According to DD-RSH-CAM, as a correction to r2SCAN+rVV10, a (001)-oriented Cd₄InLiMgS₁₂Zn₅ surface (P2/m, #10) (against: water) has a depth of the valence band maximum below the vacuum level from DD-RSH-CAM of 7.84 eV and a depth of the DD-RSH-CAM conduction band minimum below the vacuum level of 4.47 eV.
At the r2SCANh level, yttrium gallium vanadium oxide (Y₁₁Ga₂₀VO₄₈) (C2, #5) (remark: the magnetic order is undecided) shows a net magnetic moment μ of 0.03 μ_B/atom.
At the r2SCAN meta-GGA level, potassium iridium oxide (KIrO₂) (P6₃/mmc, #194) shows a computed energy gap of 2.13 eV.
According to r2SCAN meta-GGA, MgO₇S₂ (Cc, #9) (spin-unpolarized) has an E_form of -1.78 eV/atom.
At the r2SCAN meta-GGA level, Ba₅O₂Sb₂ (Cmmm, #65) shows a net magnetic moment μ of 0.00 μ_B/atom.
According to revTPSS, B₂CoGeMn₄ (I4/mcm, #140) has a computed energy gap of 0.00 eV.
At the learned potential, on a structure that it relaxed and DFT didn't level, the (0001) surface of copper sulfide (Cu₃S₂) (R3̄m, #166) (slab: large) shows a MLIP adsorption energy of H (MLIP-relaxed structure, no DFT relaxation) of 0.12 eV.
According to r2SCAN meta-GGA, Cu2NiAlS4 (Pc) has a net magnetic moment μ of 0.00 μ_B/atom.
At the r2SCAN+U level, Mn5Si3O12 (I41/acd) shows a mass per unit volume of 4.41 g cm⁻³ and a formation energy ΔE_cp relative to the most competing phases of 46 meV per atom.
According to r2SCAN meta-GGA, the (111) surface of ZrGa3 (Pm-3m) has an E_surf of 0.65 J/m^2.
According to r2SCAN+rVV10, BaFNSr (R3m, #160) has a net magnetic moment μ of 0.00 μ_B/atom.
At the r2SCAN+rVV10 level, CuMgZn8S9Cl (Pmc21) shows a computed energy gap of 1.51 eV.
At the r2SCAN meta-GGA level, indium molybdenum oxide (InMo₃O₆) (P1, #1) shows a mean atomic volume of 15.2 Å³ per atom.
According to RPA on RPBE's orbitals, for r2SCAN's lowest face, alpha-Al2O3 (R-3c) has a γ_RPA of 1.94 J/m^2.
At the r2SCAN meta-GGA level, Pt2PbTe (P-6m2) (remark: with spin-orbit coupling) shows a formation energy ΔE_cp relative to the most competing phases of 88 meV per atom.
At the r2SCAN meta-GGA level, BeC₂CaO₆ (P4̄, #81) shows a mean atomic volume of 13.9 Å³ per atom.
According to r2SCAN meta-GGA, strontium calcium oxide (SrCa₄O₅) (C2/m, #12) has a clamped-ion permittivity ε_∞ computed with the r2SCAN functional of 3.53.
At the PET-MAD, in a cluster expansion on structures that the potential relaxed and DFT didn't level, altaite (PbTe) (remark: or higher) shows a disordering temperature from a cluster expansion fitted to a machine-learning potential of 4000 K and a complete disordering temperature (MLIP-based cluster expansion) of 4000 K.
According to r2SCAN meta-GGA, Co4Si3B (R3) has a bulk modulus of 238 GPa.
At the r2SCAN meta-GGA level, the (310) surface of potassium tin tungsten oxide (K₂Sn₂W₃O₁₂) (I2₁3, #199) shows an E_surf of 0.36 J/m^2.
According to r2SCAN+rVV10, the (213̄4) surface of indium aluminum arsenide (In₆AlAs₇) (R3, #146) has an E_surf of 0.73 J/m^2.
At the r2SCAN meta-GGA level, Ti₄Fe₃Hg₂ intermetallic (I4/mmm, #139) shows a mass per unit volume of 9.01 g cm⁻³, a formation energy ΔE_cp relative to the most competing phases of 43 meV per atom, a cohesive energy per atom of 3.88 eV/atom and a DOS at the Fermi level of 0.67 per eV per atom.
At the r2SCAN+rVV10 level, CsNi4CuSnS2 (P4/mmm) shows a bulk modulus of 75 GPa.
According to r2SCAN meta-GGA, zinc gallium nitride (Zn₃Ga₄N₆) (P6₃mc, #186) has an ionisation energy of a hydrogen-like donor of 8.6 meV, a donor Bohr radius of 57.5 angstrom and a total (electronic + ionic) dielectric constant ε_0 for screening of a point charge of 14.6.